Simulation summary

Fe3H (I4/mmm); r²SCAN with spin-orbit coupling in second variation; anisotropy constant K in r2SCAN -1.05 MJ/m³; anisotropy energy per magnetic atom in r2SCAN -0.082 meV; orbital moment of the most magnetic atom in r2SCAN 0.052 μB